First-principles data

SrNb6O (P4/nmm) by r2SCAN+rVV10 => volumetric mass density 7.69 g/cc, decomposition energy ΔEd (compound minus competing phases) 169 meV per atom, E_coh 6.27 eV atom⁻¹, DOS at the Fermi level 1.12 per eV per atom
La2CoGaO6 (R-3), no spin by r2SCAN+U => enthalpy of formation -2.80 eV atom⁻¹
Ba2CdBr6 (P-62m) by r2SCAN+rVV10 => enthalpy of formation -1.96 eV atom⁻¹
BaPd2Bi2 (P4/nmm) by GGA-PBEsol => transport spin polarisation Pt (negative for minority spin) 0.0 %, middle plasma frequency divided by the lowest 2.5
Cs8Ta7SbF48 (R-3) by r²SCAN => static relative permittivity 6.7
Li2HgZnSb2 (P-4m2) by HSE => magnetic moment 0.00 μ_B/atom
AgAt (Fm-3m) by r2SCAN+rVV10 => cell volume per atom 30.1 Å³ per atom
TaNbS (P4/nmm) by r²SCAN => ρ(300 K) 77.1 μΩ·cm